compound & symmetry & functional & result \\
\hline
RhSr$_3$NaO$_6$ & #167 & r²SCAN & Rh 4d orbital occupancy per atom 6.7; centroid of the occupied Rh 4d PDOS (E$_F$ = 0) -4.32 eV; O 2p orbital occupancy per atom 5.1; centroid of the occupied O 2p PDOS (E$_F$ = 0) -2.47 eV \\
MoInSr$_2$O$_6$ & #14 & r2SCAN+U & In 5s orbital occupancy per atom 0.5; occupied In 5s band centre relative to the VBM -6.99 eV; In 5p orbital occupancy per atom 0.7; occupied In 5p band centre relative to the VBM -4.98 eV; Mo 4d orbital occupancy per atom 3.5; occupied Mo 4d band centre relative to the VBM -4.98 eV \\
WAl14 & P42/mnm & r²SCAN & W 5d orbital occupancy per atom 5.5; centroid of the occupied W 5d PDOS (E$_F$ = 0) -2.61 eV; Al 3p orbital occupancy per atom 2.1; centroid of the occupied Al 3p PDOS (E$_F$ = 0) -4.48 eV \\
Ga$_3$Zn$_4$PdSr$_2$ & #115 & r²SCAN & Ga 4p orbital occupancy per atom 3.2; centroid of the occupied Ga 4p PDOS (E$_F$ = 0) -2.26 eV \\
CrMnS$_4$ & #10 & r2SCAN+rVV10 & Mn 3d orbital occupancy per atom 5.3; centroid of the occupied Mn 3d PDOS (E$_F$ = 0) -3.41 eV; Cr 3d orbital occupancy per atom 4.8; centroid of the occupied Cr 3d PDOS (E$_F$ = 0) -2.29 eV; S 3p orbital occupancy per atom 4.5; centroid of the occupied S 3p PDOS (E$_F$ = 0) -2.95 eV \\
BiTlTe$_2$ & #166 & r2SCAN+rVV10 & Tl 6s orbital occupancy per atom 1.9; occupied Tl 6s band centre relative to the VBM -5.07 eV; Tl 6p orbital occupancy per atom 1.2; Bi 6s orbital occupancy per atom 2.0; occupied Bi 6s band centre relative to the VBM -10.89 eV; Bi 6p orbital occupancy per atom 2.6 \\
PtBa$_2$Ge & #160 & r2SCAN+rVV10 & Ge 4p orbital occupancy per atom 3.6; centroid of the occupied Ge 4p PDOS (E$_F$ = 0) -2.32 eV \\
ScZrGe & I4/mmm & r²SCAN & Ge 4p orbital occupancy per atom 3.3; centroid of the occupied Ge 4p PDOS (E$_F$ = 0) -2.67 eV \\
Au$_7$Ca & #225 & r²SCAN & Au 5d orbital occupancy per atom 9.8; centroid of the occupied Au 5d PDOS (E$_F$ = 0) -4.43 eV \\
Au$_8$PdY$_2$ & #71 & r²SCAN & Y 4d orbital occupancy per atom 2.2; centroid of the occupied Y 4d PDOS (E$_F$ = 0) -3.27 eV; Pd 4d orbital occupancy per atom 9.4; centroid of the occupied Pd 4d PDOS (E$_F$ = 0) -2.38 eV; Au 5d orbital occupancy per atom 9.7; centroid of the occupied Au 5d PDOS (E$_F$ = 0) -4.49 eV \\
Tl2TeI6 & P21/c & r2SCAN+rVV10 & Tl 6s orbital occupancy per atom 2.0; occupied Tl 6s band centre relative to the VBM -3.90 eV; Tl 6p orbital occupancy per atom 1.0; Te 5s orbital occupancy per atom 2.0; occupied Te 5s band centre relative to the VBM -11.42 eV; Te 5p orbital occupancy per atom 3.2 \\
Tl3AgNp2S6 & C2/m & r2SCAN+rVV10 & Tl 6s orbital occupancy per atom 1.9; occupied Tl 6s band centre relative to the VBM -4.39 eV; Tl 6p orbital occupancy per atom 0.9; Ag 4d orbital occupancy per atom 9.9; occupied Ag 4d band centre relative to the VBM -3.08 eV; Np 6d orbital occupancy per atom 2.3 \\